* hydroxylated α-Al2O3(0001) surface with 15.3 bridging OH groups per nm², Br atom (in Br3Hf; bonded to Hf; accepting an H bond from O; Br-Hf 2.61 Å) of the adsorbed product of the step O-H* + HfBr4 → O-HfBr3* + HBr, surface coverage 0.73 nm⁻²: r2SCAN+rVV10 (remark: the product may have lower forms) hydrogen-bond length from H to its acceptor (accepted from O) 2.40 Å, height above the adsorbate-free surface's top heavy atom 2.8 Å